With DFT-PBEsol, we obtain for Hg₂Cd₃S₂Se₃ (R3m, No. 160) an E_form of -0.4 eV per atom.
With DFT-PBEsol, we obtain for a 2D sheet of vanadium tin selenide (VSnSe₄) an E_form of -0.4 eV per atom.
With PBE+U, we obtain for cesium rubidium nickel fluoride (CsRb₂Ni₂F₉) (P6₃/mmc, No. 194) an E_form of -2.5 eV per atom.
With PBE+U, we obtain for calcium magnesium manganese oxide (Ca₂MgMn₂O₇) (I4/mmm, No. 139) an E_form of -2.4 eV per atom.
Calculations on Co3Ni2Si10 (C2/m) with DFT-PBE (remark: doubtful: it includes the strain energy of another functional's geometry) yield an E_form of -0.4 eV per atom.
Calculations on Au₂Ag intermetallic (P6₃/mmc, No. 194) with DFT-PBE yield an E_form of 0.0 eV per atom.
Calculations on sodium lanthanum zirconium oxide (NaLaZr₂O₆) (Pmma, No. 51) (Pmma configuration, 67% heteroatomic pairs) with DFT-r2SCAN yield an E_form of -3.5 eV per atom.
Calculations on Mn₃Co₄ intermetallic (R-3m, No. 166) with DFT (LDA) yield an E_form of 0.0 eV per atom.
With DFT-PBEsol, we obtain for hafnium tungsten tantalum silicide (HfW₂TaSi₄) (Pm, No. 6) an E_form of -0.3 eV per atom.
With vdW-DF, we obtain for iridium platinum oxide (IrPtO₄) (Cmmm, No. 65) an E_form of -0.8 eV per atom.
With DFT-PBEsol, we obtain for rutile-type silicon(IV) oxide an E_form of -2.7 eV per atom. Experiment gives SiO2 (P42/mnm) a formation enthalpy of -874.4 kJ/mol, or -3.0207 eV/atom (stishovite, 298 K).
Calculations on Rb2Pt3S4 (Fmmm) with DFT-PBEsol yield an E_form of -0.7 eV per atom.
Calculations on cesium iron cobalt fluoride (Cs₃FeCo₂F₉) (P6₃/mmc, No. 194) with PBE+U yield an E_form of -2.7 eV per atom.
Calculations on SnGe₅Si₂ (P3m1, No. 156) (P3m1 configuration, 10% heteroatomic pairs) with DFT-PBEsol yield an E_form of 0.1 eV per atom.
With PBE+D3(BJ), we obtain for AuSbS₂ (P3m1, No. 156) an E_form of 0.0 eV per atom.
With DFT-PBE, we obtain for indium chromium oxide (InCrO₃) (Pna2₁, No. 33) an E_form of -1.7 eV per atom.